First-principles data

r2SCAN run on NbBiSn2O6, nanosheet, in-plane strain: +3.2%, biaxial finished: mean in-plane stress, positive in tension = 3.722 N/m
PBE run on MoWO6, nanosheet, in-plane strain: +3%, biaxial finished: mean in-plane stress, positive in tension = 8.002 N/m